compound  symmetry  method  density of states within about 0.2 eV of the Fermi level [states/eV per atom]
Ru₄AuGa₅  P4/mmm  HSE  0.292